Calculated properties

Mg5CuO6 [Cmmm] by MACE-MPA-0 (machine-learned potential) => shear modulus (VRH average) 96.81 GPa, VRH-averaged elastic modulus E 240.9 GPa, ν (Hill average) 0.244, vL (polycrystal) 8.422 km s⁻¹, polycrystalline transverse sound velocity 4.899 km s⁻¹, Debye temperature (elastic) 760.3 K
HfNb2O6 [P42/mnm] by PET-OMat-S (machine-learned potential) => shear modulus (VRH average) 96.04 GPa, VRH-averaged elastic modulus E 250.3 GPa, elastic constant C11 304.4 GPa, elastic constant C12 198.9 GPa, elastic constant C13 138.3 GPa, elastic constant C33 346.4 GPa